DFT results

compound  space group  method  result
GaAgSc  Imm2  r2SCAN  interband part of Im ε(ω) at a photon energy of 3 eV 11; interband part of Im ε(ω) at a photon energy of 5 eV 7.5
Al8Zn3Ir2  Cmmm  r2SCAN  interband part of Im ε(ω) at a photon energy of 0.5 eV 87; interband part of Im ε(ω) at a photon energy of 0.75 eV 54; interband part of Im ε(ω) at a photon energy of 1 eV 32; interband part of Im ε(ω) at a photon energy of 1.25 eV 17; interband part of Im ε(ω) at a photon energy of 1.5 eV 13; interband part of Im ε(ω) at a photon energy of 2 eV 13